Calculated properties

compound & space group & system & functional & remark & result \\
\hline
the reaction Ni(acac)2(g) + 1/2 (CH3)3CNH2(g) → Ni(s) + 2 Hacac(g) + 3/4 C2H4(g) + 1/2 HCN(g) & - & Hacac: acetylacetone (enol), acac: acetylacetonate & ωB97M-V with measured sublimation enthalpies & this method missed its lab check & ΔH$_r$ at 298 K 1.20 eV \\
oxidative attack of H$_2$O$_2$ on the Ge–Si bond of the GeH$_2$(SiH$_3$)–SiH$_3$ cluster model of SiGe in water & - & microsolvated by 4 additional H2O, c(etchant) = 1 mol/L, oxidation in multiple steps & LC-ωPBE-D3(BJ)/SMD//B3LYP-D4 & this method missed its lab check; the change with temperature is unreliable; ωB97M-V's barriers for Ge and SiGe are far above those from measured etch rates & log10 of the pseudo-first-order Eyring rate constant per bond in s⁻¹ at 80 °C and 1 mol/L etchant -8.5 \\
monoclinic HfO2 & P21/c & N on O's site next to Sc on Hf's site, charge -1, spin 1/2, on the O site with 4 Hf at a mean 2.20 Å, about C1 symmetry, nucleus: Sc with 6 O at 2.02 to 2.24 Å and 1 N at 2.53 Å, part of the defect, 2.53 Å from the atom with the most spin & HSE06 & transition-metal guests' couplings missed their lab check; this charge is never the stable one & ⁴⁵Sc isotropic hfc constant 2.22 MHz; anisotropic hyperfine constant b of ⁴⁵Sc (A∥ = a + 2b) 6.44 MHz \\
reaction Si$_3$H$_8$* → SiH$_3$SiH$_2$SiH$_2$* + H* on Si-terminated NbSi$_2$(10-12) precovered with 3.9 N(CH$_3$)$_2$ per nm² & - & slab cell with a surface area of 1.53 nm² & optB88-vdW//rev-vdW-DF2 & not checked against measurements; an adsorbed state may be short-lived; it may split as it lands; the layer rearranges into a higher form than its reference, and a lower one may exist; an adsorbate has partly split & ΔE of reaction with adsorbates at infinite separation -0.33 eV \\
am-SiO$_2$ with a surface F concentration of 4.1 at./nm² & - & Cl atom (bonded to Zr; one of 4 alike) of intact adsorbed ZrCl4, coverage 0.69 × 10¹⁴ cm⁻² & HSE06 ΔSCF on r²SCAN+rVV10 geometries & its lab check passed, but had no case like this; one small patch, and a learned potential made the glass; the surface is metastable, as it has a lower form & Cl 2p3/2 BE (vs. E$_{vac}$ of the adsorbate-free surface, one-point calibration to experiment) 205.24 eV \\
lithium- and gallium-codoped wurtzite ZnO, with 16.7% and 16.7% of cation sites occupied, respectively & - & zero stress, one Zn$_{32}$Li$_8$Ga$_8$O$_{48}$ special quasirandom structure (SQS), single-domain & r²SCAN+rVV10 & not checked against measurements & C$_{11}$ 181 GPa; C$_{12}$ 102 GPa; C$_{13}$ 90 GPa; C$_{33}$ 181 GPa; C$_{44}$ 38 GPa \\
H-covered Si(110) (one H on each first-layer Si) after incorporating 0.8 HF units per nm² of surface & - & recoil ejection of F from the surface, outermost F coordinated to 1 Si of the surface, kicked straight out along the normal, lateral cell area 1.25 nm², 0 K & r²SCAN+rVV10 on r²SCAN geometries & the same calculation in r2SCAN missed its lab check on differences between elements' cohesive energies & neutral F removal energy at frozen geometry 6.11 eV \\
the reaction Ni(CH3N(CH3)CH2C(CH3)O)(dmap)* → Ni(dmap)* + CH3N(CH3)CH2C(CH3)O* on Ni/Si-terminated NiSi(010) (axes b < a < c) & - & dmap: 1-dimethylamino-2-propoxide & RPBE//rev-vdW-DF2 & the saddle has no imaginary mode on a rigid slab; the surface itself rearranges; may include a sideways shift of the top layer, which this method favours; an earlier saddle may be higher; the top lies below the separated reactants or products & E$_a$ from the adsorbed reactant -0.07 eV \\
the reaction SiH3CH3* → SiH2CH3* + H* on Si-terminated IrSi(011) (axes b < a < c) precovered with 2.5 CH2CHCH2 per nm² & - & 1.57 nm² cell & harmonic transition-state theory on RPBE//rev-vdW-DF2 & - & 300 °C reverse rate constant per site at unit coverages, log10(k/s⁻¹) -4.8 \\
Nb & Im-3m & bound vacancy–fluorine pair, equilibrated vacancies, P_F$_2$ = 1 bar, provided no compound phase forms & PBEsol on rescaled r²SCAN geometries & not checked against measurements; beyond the dilute limit, so only a formal value & log10 of the equilibrium concentration of dissolved F in atoms per host atom at 100 °C 5.3; log10 of the equilibrium concentration of dissolved F in atoms per host atom at 400 °C 1.5; log10 of the equilibrium concentration of dissolved F in atoms per host atom at 800 °C -0.1 \\
amorphous InGaZnO_x (In/Ga/Zn molar ratio 2/1/2) & - & O atom (bonded to 2 In and 2 Zn; 3.19 Å from the defect) at interstitial H (charge -1; as H on metal; nearest metals Zn at 1.6 Å, In at 1.9 Å, Ga at 3.4 Å, Zn at 3.5 Å and Zn at 3.5 Å) & r2SCAN & not checked against measurements; a learned potential made the glass; usually not the lowest form at this charge; without the cell's charged background, about 0.2 eV higher per unit of positive charge; with the core hole its sign may differ & O 1s BE shift (initial state only) vs. mean O BE of the defect-free film 0.32 eV; O 1s BE shift (initial state only, same atom, defective minus pristine) 0.08 eV \\
Tb-doped tetragonal (P42/nmc) Hf$_{0.5}$Zr$_{0.5}$O$_2$ with Tb on 6.25% of cation sites and compensating vacancies on 1.56% of O sites & - & zero external stress, random alloy modelled by one Hf$_{15}$Zr$_{15}$Tb$_2$O$_{63}$ SQS & HSE06 on r²SCAN+rVV10 geometries & the same calculation in r2SCAN+rVV10 missed its lab check & ΔE vs. Pca2_1 21.9 meV per formula unit \\